Calculated properties

carbon dioxide phase III by HISS → theoretical minimum direct energy gap 9.778 eV, harmonic mean of the directional hole effective masses 2.879 m₀
monoclinic Al2 Ga2 P1 Sb3 (space group #5) by HSEsol → theoretical VBM–CBM gap 1.37 eV